Simulation summary

| Crystal | Symmetry | System | experimental value | Theory | Remark | Result |
|---|---|---|---|---|---|---|
| Nb2HfC2 | R-3m, #166 | - | - | DFT (r2SCAN) | - | formation energy -0.83 eV/atom |
| SrGe2Br3Cl3 | Cm, #8 | - | - | SCAN+rVV10 | doubtful | electron effective mass 0.74 m_e |
| PtYLiSi | F-43m, #216 | - | - | DFT (PBEsol) | - | elastic constant C44 39.61 GPa; Poisson's ratio (Hill average) 0.350; longitudinal speed of sound in a polycrystal 4.550 km/s; transverse speed of sound in a polycrystal 2.187 km/s; elastic Debye temperature 289.0 K |
| Ti2RhPtPb2 | P-6m2 | - | - | hybrid DFT (HSE06) | - | lowest optical phonon at the zone centre (negative if imaginary) 55.62 cm⁻¹ |
| AgAlO2 | I-42d | - | AgAlO2 (β, cristobalite type): band gap = 2.83 eV | HISS | - | calculated band gap 3.21 eV |
| ZnY2F8 | C2/m | - | - | B3LYP | - | calculated smallest direct gap 8.958 eV |
| Ga5Al3N6As2 | P3m1 | - | - | MACE-MPA-0 (machine-learned potential) | - | shear modulus (Hill average) 48.53 GPa; Young's modulus (Hill average) 126.8 GPa; elastic constant C11 174.8 GPa; elastic constant C12 66.80 GPa; elastic constant C13 76.42 GPa; elastic constant C33 192.6 GPa |
| La2MgCa | Pmm2, #25 | - | - | DFT (PBEsol) | - | bulk modulus 26 GPa |
| Lu2BiSbO6 | R3 | +0.5% biaxial strain in the (0001) plane | - | HSE06+BSE | - | refractive index at 589 nm with excitons 2.377 |
| TaP2 | Immm | - | - | LDA (VWN) | - | calculated band gap 0.00 eV |
| ZrNiF6 | Fm-3m, #225 | (001) in-plane biaxial strain of +1.5% | - | DFT (r2SCAN) | without LO-TO splitting | highest zone-center phonon 648 cm-1 |
| SnCd3Se4 | I-42m, #121 | [100] axis strained uniaxially by -2% | - | MACE-MPA-0 (machine-learned potential) | without LO-TO splitting | highest zone-center phonon 153 cm-1 |
| Be5Sc | P6/mmm | - | - | DFT (r2SCAN) | - | formation energy -0.22 eV/atom |
| BiK2CsF6 | R3, #146 | - | - | hybrid DFT (HSE06) | - | calculated band gap 6.25 eV |
| Co3RuY2 | R-3m, #166 | - | - | vdW-DF | - | density of states within about 0.2 eV of the Fermi level 1.209 states/eV per atom; spin polarisation near the Fermi level -39.65 %; largest spin moment on one atom 0.915 μB |
| SnInAuCu3 | P3m1, #156 | - | - | hybrid DFT (HSE06) | - | volume 16.4 Å³/atom |